Calculated properties

- rhombohedral AgTaO3 (R-3c), neutral Ta vacancy, 40-atom cell, from the pure elements: GGA-PBEsol energy of formation 12.72 eV
- tetragonal HfZrNb2Si2 (I4mm): r²SCAN average DOS within approximately ±0.2 eV of the Fermi level 0.448 states/eV per atom